oxygen vacancy with incorporated fluorine near the interface between amorphous HfO2 and the amorphous SiO2 beneath it, 2.0 Å deep in a-HfO2, measured from interface 1; HISS (remark: one site in one model; shallow levels aren't counted); charge state stable throughout the band gap of amorphous HfO2 1 e